near-interfacial O vacancy in the HfO2/GaAs(001) heterostructure (Ga-terminated substrate), 1.1 Å into the amorphous HfO2 from interface 2, the lower cation-terminated (001) face of GaAs against HfO2, at a site bonded to 1 Ga + 2 Hf | r2SCAN (remark: one site in one model; one charge is only metastable; includes a wider rearrangement of the stack; the defect moves or rebonds away from this site; not converged with the cell's size; a lower structure may be missing; the same calculation in HSE06 missed its lab check) | transition level above valence band of GaAs (+2/+1): 3.42 eV | transition level above valence band of GaAs (+2/0): 1.72 eV